First-principles data

According to GGA-PBEsol, Sc5AlN6 [Cmmm] has a formation energy of -1.93 eV/atom.
According to GGA-PBEsol, a HfFe6Sn6(10-11) slab [P6/mmm] (film thickness 8.1 Å) (remark: not the ground state) has a density of states within about 0.2 eV of the Fermi level of 0.893 states/eV per atom, a spin polarisation near the Fermi level of -19.65 % and a largest spin moment on one atom of 2.369 μB.
At the r2SCAN meta-GGA level, Sr2Mn2SnO8 [C2/m] shows a magnetic moment of 0.46 μB/atom.
According to r2SCAN meta-GGA, TaVB2 [Pm] has a density of 10.32 g/cm³, a mean distance to the nearest neighbour of 2.074 Å, a mean distance from Ta to its 7 nearest neighbours of 2.366 Å and a mean distance from V to its 7 nearest neighbours of 2.334 Å.
At the r2SCAN meta-GGA level, the v(Ta)^0 defect in Hf3TaRu2 [P4/mmm] (24-atom simulation cell) shows a density of states within about 0.4 eV of the Fermi level of 0.585 states/eV per atom.
At the vdW-DF3-opt1 level, Sc2CF2 [P-3m1] shows a computed smallest direct gap of 1.352 eV.
According to r2SCAN meta-GGA, the v(Pt)^0 defect (4-fold site) in Sr2RhPt3Si4 [P-4m2] (30-atom simulation cell) has a density of states within about 0.4 eV of the Fermi level of 0.455 states/eV per atom.
At the HSE06 hybrid DFT level, an ordered RbCl0.2I0.8(100) slab [Immm] (film thickness 10.0 Å) shows an electron affinity of 1.53 eV.
At the DFT-LDA level, a Ti2NbB4(100) slab [Immm] (film thickness 7.6 Å) (remark: doubtful: it includes the strain energy of another functional's geometry) shows a surface energy of 3.99 J/m2.
At the GGA-PBEsol level, a BaPd2Al5(010) slab [Immm] (film thickness 7.3 Å) shows a surface energy of 1.25 J/m2.
At the DFT-LDA level, a Ni2AuSn2(11-20) slab [P3m1] (film thickness 4.3 Å) (remark: doubtful: it includes the strain energy of another functional's geometry) shows a surface energy of 1.41 J/m2.
At the PET-MAD-S 1.6 (machine-learned potential) level, Ga4AlIn3As6Sb2 [Cm] shows a bulk modulus of 56 GPa.
At the r2SCAN meta-GGA level, WCo2Ni [P4/mmm] shows a density of states within about 0.4 eV of the Fermi level of 0.808 states/eV per atom.
At the SOGGA11 level, Ta substituting for Mo in wolframite-type NiMoO4 [P2/c] (1 in 4) shows a computed gap between filled and empty levels of 0.000 eV.
According to GGA-PBEsol, an Ag3Zn3Al2(010) slab [C2/m] (film thickness 11.4 Å) has a density of states within about 0.2 eV of the Fermi level of 0.349 states/eV per atom.
According to r2SCAN meta-GGA, Fe2NiZnN [P4/mmm] has a formation energy of -0.11 eV/atom.